Simulation summary

Compound & Space group & Case & Theory & Remark & Result \\
\hline
monoclinic ZrO2 & P21/c & Al at the Zr position adjacent to Al at the Zr position (Al_Zr–Al_Zr), ground-state configuration in each charge state & r²SCAN & not checked against measurements & lowest eigenvalue of the elastic dipole tensor in charge state -2, with the Fermi level at the VBM (positive for lattice expansion) -21.9 eV; elastic dipole P_mid (intermediate eigenvalue, positive for outward expansion of the crystal), charge -2, EF = VBM -5.1 eV; largest principal value of the elastic dipole tensor in charge state -2 with the Fermi level at the VBM (positive for lattice expansion) -2.2 eV \\
Pca2₁ HfO2 with 6.25% Sr on cation sites, compensated by vacancies on 3.12% of O sites & - & epitaxial constraint: polar phase (111), biaxial strain -2%, orientation of lowest energy for this phase, 1 SQS, Hf30Sr2O62 & r2SCAN+rVV10 & - & mean atomic charge of Sr from Bader analysis 1.59 e; mean atomic charge of Hf from Bader analysis 2.71 e; mean atomic charge of O from Bader analysis -1.36 e \\
Rh & Fm-3m & free-standing 1.14 nm thick (100) film, 6 atomic layers, with 6.9 Cl atoms/nm² adsorbed in an ordered layer on the top face & RPBE on rescaled r2SCAN geometries & not checked against measurements & surface binding energy per adsorbed Cl atom with respect to ½ Cl2 (negative if favourable, not ZPE-corrected) -1.61 eV \\
monoclinic HfO2 & P21/c & Y on Hf's site next to interstitial Li, charge +1, spin 1/2, about C1 symmetry, nucleus: O with 2 Hf at 2.10 to 2.23 Å and 1 Y at 2.28 Å, with the most spin & r2SCAN on HSE06 geometries & a lower, rearranged state exists & ¹⁷O quadrupole coupling constant -11.3 MHz; net unpaired spin inside the atomic Voronoi polyhedron 0.640 electrons \\
(111) CaF2 surface & - & reaction Ca* + 2 F* + 2 C2H6(g) → Ca vacancy + Ca(C2H5)2(g) + 2 HF(g) at a top Ca atom (originally bonded to 7 F), surface area of 1.52 nm² per cell & r2SCAN+rVV10 & this method missed its lab check on which materials etch & overall reaction energy per atom removed 12.35 eV \\
cubic B1 N1 & F-43m & interstitial H adjacent to C at the B position (H_i–C_B), charge -2, C1 but nearly Cs symmetry, local vibrational mode: the highest of 3, mainly a stretch of C-H & r²SCAN & - & harmonic wavenumber ν̃ 3518 cm⁻¹; harmonic wavenumber with deuterium substituted for the hydrogen atom of the defect 2577 cm⁻¹; harmonic frequency with ¹³C substituted for ¹²C at the defect C atom 3509 cm⁻¹ \\
perovskite BaTiO3 with 3 Nd for Ba and 3 Al for Ti in 8 formula units & - & one quasi-random cell, stress-free, space group P1, pseudocubic axes a ≤ b ≤ c, single domain at 0 K and fixed strain & DFT-LDA & the same calculation in r2SCAN+rVV10 missed its lab check; functionals disagree over twofold along one direction; the cell is polar, so this may be a frozen ferroelectric's response & mean static relative permittivity 104; static k-value in the a direction 53.2; total (electronic + ionic) dielectric constant along b 145; zero-frequency relative permittivity for E ∥ c 113 \\
amorphous In-Ga-Zn oxide (In:Ga:Zn = 1:4:1) & - & Ga atom (neighbours O at 1.80, 1.84, 1.88 and 1.90 Å; nearest metal Ga at 2.87 Å; 1.88 Å from the defect) at an O vacancy (charge +2; the missing O was bonded to 2 Ga and 1 Zn; nearest metals Ga at 1.9 Å, Zn at 2.1 Å, Ga at 2.6 Å, Ga at 3.4 Å and Ga at 3.4 Å) & r2SCAN ΔSCF & not checked against measurements; a learned potential made the glass; includes a lasting rearrangement of the glass; without the cell's charged background, about 0.2 eV higher per unit of positive charge & EB(Ga 2p) − ⟨EB(Ga 2p, defect-free film)⟩ 0.36 eV \\
amorphous indium gallium zinc oxide (In:Ga:Zn = 2:1:2 in atomic ratio) with interstitial hydrogen & - & charge +1, H bonded to an O whose In neighbours lie at 2.10 and 2.20 Å, next O at 1.64 Å from the H & r²SCAN & a learned potential made the glass; this method's wavenumbers just missed their lab check & harmonic ν(O-H) 2863 cm⁻¹; O–H bond distance 1.008 angstrom; H Bader charge 0.63 e \\
wurtzite AlN & P63mc & C at the N position adjacent to Be at the Al position (C_N–Be_Al), charge -1, spin 1/2, about C3v symmetry, nucleus: Al with 3 N at 1.89 to 1.93 Å and 1 C at 1.90 Å, 1.9 Å from the atom with the most spin, mean of 3 alike & r2SCAN on HSE06 geometries & - & ²⁷Al CQ -8.80 MHz; net unpaired spin inside the atomic Voronoi polyhedron 0.009 electrons \\
gas-phase reaction Cr(CO)5(NMe3) → Cr(CO)4(NMe3) + CO & - & - & a collision-limit estimate on ωB97M(2)//PBE0-D3(BJ) & not checked against measurements & log10 of the upper limit to the high-pressure-limit rate constant (s⁻¹) at 200 °C 1.4; log10 of the upper limit to the high-pressure-limit rate constant (s⁻¹) at 300 °C 4.3; log10 of the upper limit to the high-pressure-limit rate constant (s⁻¹) at 400 °C 6.3 \\
hydroxylated α-cristobalite SiO2(101) (single silanols, 4.9 OH/nm²) & - & reaction O-H* + GeCl4 + H2O → O-GeCl3* + HCl + H2O (first ligand exchange), in-plane supercell area of 1.63 nm² & transition-state theory on HSE06-D3(BJ)//r2SCAN+rVV10 with a ωB97M-V cluster correction & r2SCAN+rVV10 missed its lab check on barriers; a higher saddle may lie on the way; a lower path may exist; the products lie above the transition state & base-10 log of the elementary-step rate constant, in s⁻¹, from the adsorbed initial state at 100 °C 2.2; base-10 log of the elementary-step rate constant, in s⁻¹, from the adsorbed initial state at 200 °C 4.1; base-10 log of the elementary-step rate constant, in s⁻¹, from the adsorbed initial state at 300 °C 5.3; base-10 log of the elementary-step rate constant, in s⁻¹, from the adsorbed initial state at 400 °C 6.2 \\